DFT results

An N atom (in C9H24N3Ti; bonded to 2 C and Ti, and to Ti of the surface) of reacted Ti(NEtMe)4 (split into C9H24N3Ti (on Si and Ti) and C3H8N (on Ti)) on TiSi₂(001) (Strukturbericht C54, clean surface) (adsorption density 0.64 nm⁻²) was studied in RPBE ΔSCF on r²SCAN+rVV10 geometries (remark: its lab check passed, but had no case like this; the thin slab distorts; the surface is metastable, as it has a lower form; other products may be lower), where its N 1s core-level binding energy relative to E_F (calibrated against one experimental peak) equals 398.29 eV.
Within rev-vdW-DF2 on r²SCAN+rVV10 geometries, the reaction Ge-Ge + HCl → Ge-Cl + H-Ge of one molecule with one Ge-Ge bond in GeSe glass (for the bond with the lowest-energy transition state found) (remark: barely checked against measurements; a learned potential made the glass; probably about 0.2 eV too low, to judge by coupled cluster on molecules; the molecule may have easier ways to react; the attacked bond doesn't fully break) is found to have an activation barrier ΔE‡ referenced to the molecule's most stable precursor state at the bond of 0.82 eV.
Within r²SCAN+rVV10 with HSE06 band edges + a hydrogenic model with r²SCAN's band mass, a Zn dopant on a Ga site (ZnGa) in ordered Ga₀.₅Al₀.₅Sb (space group P-4m2) (alloy with an ordered atomic arrangement) (remark: spin-orbit coupling matters here, and is left out; this method missed its lab check) is found to have a (0/1-) acceptor level above the valence band of 0.02 eV and a (0/1-) acceptor level below the conduction band of 1.07 eV.
Within rev-vdW-DF2//r²SCAN+rVV10, HBr adsorbed on bare NiO(100) (coverage 0.73 per nm², reacted: split into Br (on Ni) and H (on O), 1 Br-H bond opened) (remark: not checked against measurements; no Hubbard U) is found to have an E_ads for reactive adsorption from the gas phase (negative if exothermic) of -1.29 eV.
A Zn dopant on a Si site (ZnSi) in 4H-SiC (polytype 4H, h site of the Si sublattice, defect charge -2) was studied in PBEsol (partly with r²SCAN force constants) + T-matrix (remark: not checked against measurements; the defect's scattering is probably a little low; a charged defect's resonance can depend on the cell's size; from a small supercell, whose images affect the defect strongly), where its lowest phonon resonance frequency (sharp or broad resonance) in the scattering phase shifts equals 5.2 THz.
the gas-phase dissociative electron attachment e⁻ + TePh2 → TePh + Ph⁻ was studied in PBE0-D3(BJ)//ωB97X-D3(BJ) (remark: not checked against measurements), where its thermodynamic threshold energy at 0 K equals 1.71 eV.
Within r²SCAN on HSE06 geometries, a Mo dopant on an Al site (MoAl) in alpha-Al₂O₃ (charge 0, spin 3/2, about C3 symmetry, nucleus: Al with 6 O at 1.82 to 1.99 Å, 3.27 Å from the atom with the most spin, mean of 3 alike) is found to have a Voronoi spin population of the atom of 0.004 electrons.
the dissociation of adsorbed CH₂CCH₂O into adsorbed CH₂CCH₂ and O on Co(0001) was studied in rev-vdW-DF2 (remark: not checked against measurements; the program warned about an electronic state), where its reaction energy E_rxn, non-interacting separate adsorbates equals -0.64 eV.